Calculated properties

Task: estimate the PBEsol result for InP in P63mc (wurtzite structure, in tension along [0001], other stresses relaxed) (remark: not checked against measurements).
Answer: engineering tensile strain at the peak stress 16.7 %

Task: estimate the RPBE result for Sn at the Mo(110)/N-terminated wurtzite AlN(000-1) coincidence interface (one solute atom per 0.84 nm², matched at 6:5 surface cells, rotated by 19.5°, AlN strained by 1.4% and -0.6%) (remark: the same calculation in r2SCAN missed its lab check; an idealized interface, with no sites tried inside the AlN).
Answer: Rice-Wang change in the work of separation per solute atom (negative if embrittling) (solute on the Mo fracture surface) -2.05 eV

Q: What does r2SCAN+rVV10 give for the reaction Si-C + HCl → Si-Cl + H-C of one molecule with one Si-C bond in hydrogenated amorphous SiC with 42 atomic percent hydrogen (simulated as Si₄₀C₄₄H₆₀) (at one 1.92 Å bond picked as typical, with the attacked Si bonded to 4 C, and the leaving C to 2 H and 2 Si at angles of 103°, 109° and 120° to the bond, before the molecule comes) (remark: the glass is a bond-switching model)?
A: The Bader charge of the attacked Si is 2.67 e and the Bader charge of the leaving C is -1.38 e.

Task: estimate the r2SCAN+rVV10//rev-vdW-DF2 result for TiBr₄(ads) → TiBr₃(ads) + Br(ads) on Al-terminated Al₃Ti(110), CH₃CH(CH₂)CH₃-precovered at 3.6 nm⁻² (1.4 nm² cell) (remark: the same calculation in rev-vdW-DF2 missed its lab check on clean surfaces' barriers; the layer rearranges into a higher form than its reference, and a lower one may exist; it binds differently on the clean surface; the clean surface's value is doubtful).
Answer: energy of the transition state less that on the clean surface, both relative to the gas 2.25 eV

Task: estimate the PBEsol ΔSCF on r2SCAN+rVV10 geometries result for an F atom (bonded to Si; F-Si 1.59 Å; one of 2 alike) of intact adsorbed SiF4 on monoclinic HfO₂(001) hydroxylated to 7.6 bridged OH groups/nm² (coverage 0.95 per nm²) (remark: its lab check passed, but had no case like this).
Answer: core-level F 1s binding energy (from the vacuum level of the adsorbate-free surface, calibrated to one measured line) 691.21 eV

Q: What does HSE06 give for V_O with added S near the a-SiO₂/a-InGaZnO₄ interface (0.7 Å into the amorphous InGaZnO4 from interface 2) (remark: one site in one model)?
A: The net spin moment (charge state 0) is 0.00 μB, the length of the S atom's shortest bond, to Si (charge state 0) is 2.100 Å and the intrinsic atomic orbital (IAO) charge of the S atom (charge state 0) is -0.59 e.

Task: estimate the r2SCAN result for a gold-for-titanium substitution (Au(Ti)) in antiferrodistortive strontium titanium trioxide (charge -1, atom: O with 1 Ti at 1.95 Å, 1 Au at 2.01 Å and 4 Sr at 2.59 to 2.98 Å, 2.0 Å from the defect).
Answer: Bader charge of O (ground state) -1.18 e and change in the Bader charge of O (from the perfect crystal) 0.13 e

Task: estimate the r2SCAN+rVV10 result for polar orthorhombic (Pca21) HfO2 with Ti on 12.5% of the cation sites (clamped to the polar phase's (001) plane at 0% biaxial strain, in its own lowest orientation, one quasi-random Hf28Ti4O64 cell).
Answer: mean Bader charge of Ti 2.36 e, mean Bader charge of Hf 2.73 e and mean Bader charge of O -1.34 e

Task: estimate the r2SCAN result for an O atom (bonded to 2 Ga and 1 Zn; 3.56 Å from the defect) at an O vacancy holding one H (charge -1; as H on metal; the missing O was bonded to 2 Ga and 2 Zn; nearest metals Ga at 1.8 Å, Zn at 2.2 Å, Ga at 2.4 Å, Zn at 3.3 Å and Ga at 3.6 Å) in amorphous In-Ga-Zn oxide (In:Ga:Zn = 1:3:2) (remark: such values missed their lab check; a learned potential made the glass; metals trap two of the electrons, and in HSE06 such forms are almost never as stable as charge +1).
Answer: quadrupole coupling C_Q of ¹⁷O -2.62 MHz and field-gradient asymmetry η 0.88

Q: What does r2SCAN ΔSCF give for the chlorine-silicon pair (Cl(C)–Si(C)) in 4H-carborundum (4H polytype, charge +3, on the C site with 4 Si at 1.89 Å, atom: Cl with 4 Si at 2.24 to 2.38 Å, part of the defect) (remark: such values missed their lab check, which had only other elements)?
A: The core-level Cl 2p binding-energy shift (relative to Cl on C's site at charge +3) is -0.13 eV, the initial-state part of the Cl 2p shift (relative to Cl on C's site at charge +3) is -0.09 eV and the final-state (screening) part of the Cl 2p shift (relative to Cl on C's site at charge +3) is -0.04 eV.

Task: estimate the r2SCAN on HSE06 geometries result for the nitrogen-copper pair (N(O)–Cuᵢ) in α-aluminum(III) oxide (charge +3, spin 3/2, about C1 symmetry, nucleus: Al with 5 O at 1.78 to 2.03 Å, 1 N at 1.99 Å and 1 Cu at 2.28 Å, 1.99 Å from the atom with the most spin).
Answer: quadrupole coupling eQVzz/h of ²⁷Al -5.23 MHz and net spin on the atom (in its Voronoi cell) -0.004 electrons

Q: What does r2SCAN+rVV10 give for TaCl5 adsorbed on fluorinated rutile TiO2(110), with 5.2 terminal F and 5.2 bridging F per nm² (coverage 0.87 per nm², intact) (remark: the surface is metastable, as it has a lower form)?
A: The net Bader charge on the adsorbate is 0.04 e and the vacuum level shift on adsorption is 0.44 eV.

Q: What does rev-vdW-DF2 give for the band of the C-C stretch of CH3 bonded to C (mixed with the rock of CH3 bonded to C; the highest in wavenumber of 3 such; 4 modes per cell) at the reacting site after the step Hf(NEtMe)4 → Hf(NEtMe)3* + NEtMe* on bare (0001) surface of β-Si₃N₄ (1.5 nm² cell) (remark: such values missed their lab check in r2SCAN+rVV10; the product may have lower forms)?
A: The harmonic wavenumber (intensity-weighted mean) is 1038 cm-1.

Q: What does G0W0@ωB97X-D3(BJ)//ωB97X-D3(BJ) give for gaseous Mo(C4H6)(CO)3 (name: (butadiene)tricarbonylmolybdenum) (remark: not checked against measurements)?
A: The binding energy of occupied level 19 (counted from the highest, with levels of like energy grouped) is 26.0 eV, the binding energy of occupied level 20 (counted from the highest, with levels of like energy grouped) is 33.2 eV and the binding energy of occupied level 21 (counted from the highest, with levels of like energy grouped) is 34.2 eV.

Q: What does HISS give for a silicon-for-hafnium substitution (Si(Hf)) in hafnium zirconate in Pc, no. 7 (net spin 1 μB at charge +1 and 0 μB at charge 0) (remark: it has rearranged away from the named sites)?
A: The mass-weighted displacement ΔQ between the charge states (+1/0) is 3.60 amu^½ Å and the largest displacement of an atom between the charge states (+1/0) is 0.35 Å.

Q: What does PBEsol give for O segregated at the Σ5 (210)[001] symmetric tilt grain boundary in fcc Al (one solute atom per 0.89 nm²) (remark: the same calculation in r2SCAN missed its lab check)?
A: The segregation energy from an interstitial site in bulk Al (negative if bound) (most stable site) is -0.12 eV.

Task: estimate the r2SCAN+rVV10 result for 1T-HfSe₂ monolayer, free-standing, with one top-side Se point vacancy and one Zr atom (remark: this method missed its lab check; may not be converged).
Answer: energy relative to the free atom (at the transition state for passing through) -2.77 eV, energy relative to bulk Zr (at the transition state for passing through) 3.19 eV and energy relative to an adatom on the pristine sheet (at the transition state for passing through) 1.71 eV

Task: estimate the RPBE on r2SCAN geometries result for a chromium-for-niobium substitution (Cr(Nb)) in tetragonal Nb₄N₃ in I4/mmm, no. 139 (the lowest of the inequivalent sites, rich limits set by the pure elements or spontaneous vacancies, ignoring other compounds) (remark: not checked against measurements).
Answer: solution energy (Nb-rich, Cr from bulk Cr) 1.26 eV and solution energy (N-rich, Cr from bulk Cr) -0.11 eV

Task: estimate the r2SCAN result for vacancy-mediated migration of iridium in cubic OsAl in Pm-3m, no. 221 (on Os's site, paired with a vacancy of Os) (remark: not checked against measurements; an upper bound; activation energies built on it missed their lab check).
Answer: migration barrier (in all three dimensions) 2.97 eV and top of the highest hop in which the guest moves (above the lowest guest-vacancy pair) 2.93 eV

Task: estimate the HSE06 result for the calcium-titanium pair (Ca(Ga)–Ti(Ga)) in beta-gallium sesquioxide in C2/m, no. 12 (charge +1, spin 1/2, on the Ga site with 6 O at a mean 2.00 Å and the Ga site with 6 O at a mean 2.00 Å, about C1 symmetry, nucleus: O with 2 Ga at 1.91 to 2.07 Å and 1 Ca at 2.30 Å, with the most spin).
Answer: principal ¹⁷O hyperfine value (smallest in size) 69.2 MHz, principal ¹⁷O hyperfine value (middle in size) 72.2 MHz, principal ¹⁷O hyperfine value (largest in size) -307 MHz and core-polarization part of the isotropic ¹⁷O hyperfine coupling 107 MHz

Q: What does r2SCAN+rVV10 give for a single Cu adatom on Ta(110) with Sb in a quarter of its top layer (remark: not checked against measurements; the adatom is metastable, as it's lower once it enters or rearranges the surface; probably depends on the cell's size; the added element's arrangement is assumed)?
A: The barrier for exchange with a surface atom is 0.721 eV.

Q: What does LDA give for ZrO₂:(Sr,W) in the polar Pca2₁ phase, on 6.25% and 6.25% of cation sites respectively (stress-free, one quasi-random Zr28Sr2W2O64 cell) (remark: not checked against measurements)?
A: The mean optical permittivity is 5.57.

Task: estimate the ωB97X-D3(BJ) result for the pre-reactive complex in the gas-phase reaction of RhCl₃ with CH₃C(O)OH forming Rh(CH₃C(O)O)Cl₂ and HCl (singlet).
Answer: Rh-Cl distance (bond that the reaction breaks) 2.21 Å, Rh-Cl Mayer bond order (bond that the reaction breaks) 0.97, H-O distance (bond that the reaction breaks) 0.99 Å, H-O Mayer bond order (bond that the reaction breaks) 0.87, Rh-O distance (bond that the reaction forms) 2.10 Å and Rh-O Mayer bond order (bond that the reaction forms) 0.33

Q: What does r2SCAN+rVV10 give for polar orthorhombic (Pca21) ZrO₂ with Y on 3.12% of the cation sites and Cl on 1.56% of the anion sites (stress-free, one quasi-random Zr31YO63Cl cell) (remark: not checked against measurements)?
A: The mean optical permittivity is 5.06.